The initial uptake of bis(tert-butylimido)bis(dimethylamido)molybdenum after the inhibitor (dimethylamino)trimethylsilane (100 Pa; a full layer wherever it stays) on clean Mo(110) compared with amorphous SiO2 with an OH density of 4.1 nm⁻² (precursor at 10 Pa) was studied in transition-state theory on rev-vdW-DF2//r²SCAN+rVV10 (no better than guessing on published processes) (remark: this method missed its lab check on sticking probabilities; first steps on ideal surfaces, not a film's selectivity; one patch of a glass that a learned potential made; the slab has a lower form; this approach missed its lab check on selectivity; uptake on Mo(110) may be too low; uptake on SiO2 is rough), where its decadic logarithm of the uptake rate ratio r(Mo(110))/r(SiO2) at 150 °C equals 18.4.